Calculated properties

Calculations on a Zn atom (bonded to 4 O; 2.74 Å from the defect) at interstitial H (charge +1; as a hydroxyl; nearest metals Zn at 2.4 Å, Ga at 2.5 Å, Zn at 2.7 Å, Zn at 3.3 Å and Zn at 3.3 Å) in amorphous InGaZnO4 with a low mass density of 4.75 g cm⁻³ with r2SCAN (remark: such values missed their lab check; a learned potential made the glass; includes a lasting rearrangement of the glass) yield a quadrupole coupling C_Q of ⁶⁷Zn of 25.3 MHz and a field-gradient asymmetry η of 0.36.